DFT results

Crystal  Symmetry  Method  Mean intraband plasma frequency [eV]
HoRuGe  No. 62  r²SCAN, from the Fermi surface  3.00
Y2ZrB6  P6/mmm  r²SCAN, from the Fermi surface  4.90
Cs₂TlPbF₆  No. 225  r²SCAN+rVV10, from the Fermi surface  2.23
LiAg₂Sb  No. 139  r²SCAN, from the Fermi surface  3.99
Y₆C₂O₂N  No. 164  r²SCAN, from the Fermi surface  3.14
Au₂SnSb  No. 187  r²SCAN, from the Fermi surface  6.62
B2 TaW  -  r²SCAN, from the Fermi surface  8.06
Ta2NbB2  P4/mbm  r²SCAN, from the Fermi surface  4.70
PbBi₃  No. 166  r²SCAN+D4, from the Fermi surface  3.16
ZrTe3  P21/m  r²SCAN+rVV10, from the Fermi surface  3.33
rock-salt gallium telluride  -  r²SCAN+rVV10, from the Fermi surface  7.77
Ag₂HgZn₂  No. 107  r²SCAN+rVV10, from the Fermi surface  8.29
Ag₄CdSn  No. 216  r²SCAN, from the Fermi surface  5.77
TiNiPt₂  No. 123  r²SCAN, from the Fermi surface  2.57
AlB2-type beryllium diboride  -  r²SCAN, from the Fermi surface  9.81
LiCu₂Sb  No. 139  r²SCAN, from the Fermi surface  3.45